HSE06 ΔSCF on r²SCAN geometries gives an In atom (neighbours O at 2.12, 2.15, 2.17, 2.19, 2.29 and 2.31 Å; nearest metal Ga at 3.15 Å) in amorphous In-Ga oxide (In:Ga = 1:2) (defect-free, quenched sample 3) (remark: not checked against measurements; a learned potential made the glass) an In 3d XPS binding energy shift vs. the mean over In atoms in the defect-free film of 0.18 eV.
optB86b-vdW on r²SCAN geometries predicts that V on Si's site in IrSi (Pnma) (rich limits set by the pure elements or spontaneous vacancies, ignoring other compounds) (remark: not checked against measurements) has a solution energy of V under Ir-rich conditions, relative to bulk V of -0.04 eV and a solution energy of V under Si-rich conditions, relative to bulk V of 1.25 eV.
r²SCAN+rVV10 gives O2 adsorbed on bare tetragonal W2N(001), of the β-Mo2N type (coverage 0.68 per nm², intact) (remark: the program warned about an electronic state; the surface is metastable, as it has a lower form; at best metastable, as a reacted form is lower in r2SCAN+rVV10) a d_min(O_ads-W_surf) of 1.96 Å and a largest-magnitude change in O-O bond length on adsorption (signed) of 0.266 Å.
DD-RSH-CAM gives the point defect Ag_Si in Si2CN4 (Aea2) (remark: less sure for a partly filled d or f shell) a double donor level (2+/1+) above Ev of 1.75 eV, a double donor level (2+/1+) below Ec of 5.71 eV, a transition level (1+/1-) above Ev of 2.75 eV, a transition level (1+/1-) below Ec of 4.71 eV, a double acceptor level (1-/2-) above Ev of 3.01 eV and a double acceptor level (1-/2-) below Ec of 4.45 eV.
HISS predicts that vanadium (V, which isn't a vacancy) on Sn's site in rutile SnO2 (P42/mnm) (net spin 0 μB at charge +1 and 1 μB at charge 0) (remark: this method missed its lab check) has a donor level (1+/0) above Ev of 1.18 eV and a donor level (1+/0) below Ec of 2.87 eV.
GGA-PBEsol predicts that randomly placed Co atoms on Si sites in Co2Si (Pnma) (6.2 per 100 lattice sites, or 19% of the Si sites, begun with parallel moments) (remark: any ferromagnetism of this host is weak, and may not be real) has an average local moment magnitude of 0.54 Bohr magnetons and a maximum absolute atomic magnetic moment of 1.74 Bohr magnetons.
LAK on r²SCAN geometries gives a Zn atom (bonded to 3 O and 1 H; to 4 O without the defect; 1.85 Å from the defect) at an O vacancy holding one H (charge -1; as H on metal; the missing O was bonded to 4 Zn; nearest metals Zn at 1.8 Å, Zn at 1.8 Å, Zn at 2.0 Å, Zn at 2.1 Å and Zn at 2.9 Å) in amorphous In-Zn oxide (In:Zn = 1:2) (remark: such values missed their lab check; a learned potential made the glass; it may ionize in a larger cell; metals trap two of the electrons, and in HSE06 such forms are almost never as stable as charge +1) a ⁶⁷Zn quadrupole coupling constant (C_Q) of 24.9 MHz.
GGA-PBEsol gives substitutional Ni on the Au site at the 1/2⟨110⟩ 60° dislocation in Au (Fm-3m) (b = 1/2⟨110⟩, line direction ⟨110⟩, slip plane (111), defect spacing of 8.7 Å along the line) (remark: the same calculation in r2SCAN missed its lab check in other metals) a binding energy to the dislocation (positive = attractive) of 0.13 eV.
HSE predicts that Ta_Hf-Zr_Hf in baddeleyite-type HfO2 (charge 0, spin 1/2, about C1 symmetry, nucleus: O with 1 Ta at 2.01 Å and 2 Hf at 2.08 to 2.13 Å, 2.01 Å from the atom with the most spin) has an integrated p spin density inside the atomic PAW sphere of -0.001 electrons.
r²SCAN predicts that Sn-doped t-ZrO2 (P42/nmc, 6.25% Sn on cation sites) (on a (001) polar-phase template at 0% epitaxial strain, in its own energetically favored orientation, one Zr30Sn2O64 quasirandom configuration) (remark: the same calculation in r2SCAN+rVV10 missed its lab check) has a one third of the trace of the static dielectric tensor at fixed strain of 66.0, a clamped out-of-plane static dielectric constant with the c axis lying in the film plane of 99.2, an ε_min^S (static, smallest principal value) of 17.7, an intermediate principal component of the static permittivity tensor (clamped) of 72.5 and a largest principal static dielectric constant at fixed strain of 107.8.
PW6B95-D3(BJ)//ωB97X-D3(BJ) gives the abstraction reaction Cu(iPr-amd) + Cl -> Cu(CH3CH(CH3)NC(CH2)NCH(CH3)CH3) + HCl (gas phase) (iPr-amd: N,N'-diisopropylacetamidinate) (remark: the same calculation in ωB97M-V missed its lab check on transition metals' reaction enthalpies) a ΔHr(T = 298 K) of -31.0 kJ mol⁻¹.
r²SCAN gives an In atom (bonded to 6 O at 2.09 to 2.27 Å) in non-crystalline In-Zn oxide of metal composition In:Zn = 1:3 (no defects, quench #5) (remark: such values missed their lab check, which had only other elements; a learned potential made the glass; the sign means little, as η is near 1) a C_Q (e²qQ/h) of ¹¹⁵In of 161 MHz and a η (EFG) of 0.91.
PBE0-D3(BJ)/SMD//B3LYP-D4 predicts that Ti-O bond breaking by HF(aq) in TiO2 modeled as a Ti(OH)2F-OTi(OH)3 cluster (3 additional explicit H₂O, etchant at 1 mol L⁻¹, path starting with binding of the new group at the metal center) (remark: this method missed its lab check; the metal has fewer neighbors than in many solids, so may react far more easily than its film; the metal may hold too few waters; ωB97M-V's barriers on metals are below measured ones; forms with a further bridge, which can be much lower, were left out) has an activation free energy at 25 °C (largest rise from the reactants or any earlier minimum) of 50.2 kJ mol⁻¹ and a log₁₀(k_TST/s⁻¹) per bond (25 °C, [etchant] = 1 M) of 4.0.
r²SCAN gives an O atom (neighbours Ga at 1.83 Å (which has 4 O), Ga at 1.90 Å (4 O), Zn at 1.98 Å (4 O); 3.75 Å from the defect) at an O vacancy (charge 0; the missing O was bonded to 2 Ga and 2 Zn; nearest metals Ga at 1.2 Å, Ga at 1.6 Å, Zn at 2.4 Å, Zn at 2.4 Å and Zn at 3.4 Å) in amorphous Ga-Zn oxide (Ga:Zn = 1:1) (remark: not checked against measurements; a learned potential made the glass; with the core hole its sign may differ) an O 1s binding energy shift without final-state effects, relative to the O average in the defect-free film of -0.31 eV and a defect-induced initial-state shift in the O 1s binding energy of the same atom of -0.46 eV.
HSE06-D3(BJ)//r²SCAN+rVV10 gives the ligand transfer F* + Al(C2H5)3 → C2H5* + AlF(C2H5)2, which hands C2H5 to a top Al atom (originally bonded to 2 O and 2 F) on amorphous Al2O3 with 7.2 F per nm² (1.11 nm² cell) (remark: not checked against measurements; one patch of a glass that a learned potential made; the surface is metastable, as it has a lower form) an energy of the most strongly bound state found relative to the separated reactants of -2.20 eV and a ΔEr from the lowest-energy bound state found to the separated products of 1.86 eV.
RPBE on r²SCAN+rVV10 geometries gives a single Ag adatom on free-standing pristine monolayer 1H-WSe2 under 4% biaxial tensile strain (remark: the same calculation in r2SCAN+rVV10 missed its lab check) a binding strength at the deepest site, measured from the isolated atom (positive if bound) of 0.08 eV and an energy of the transition state for crossing the sheet, with the free atom as zero of 2.76 eV.